Simulation summary

compound & space group & method & n-type Fermi surface complexity factor N$_{v}$*K* from G0W0 & G₀W₀ conduction-band effective mass in the light-mass direction [mₑ] & largest principal electron effective mass (G₀W₀) [mₑ] & assured electron Fermi-surface complexity factor N$_{v}$*K* at the G₀W₀ level & assured electron DOS mass m$_{de}$ from one-shot GW [mₑ] \\
\hline
cubic PdSiS & No. 198 & G₀W₀@r2SCAN & 4.4 & 1.53 & 1.53 & 4.4 & 4.10 \\
ZnPdO3 & P-31c & G₀W₀@r2SCAN & 6.8 & 0.72 & 1.46 & 6.8 & 3.92 \\